Simulation summary

CsCl-type NiAl Σ3 (111)[1-10] symmetric tilt boundary with Ti replacing Al, 1.76 solute atoms/nm² by GGA-PBEsol (remark: not checked against measurements) → minimum E_seg with respect to an equivalent bulk NiAl site (negative if bound) -0.30 eV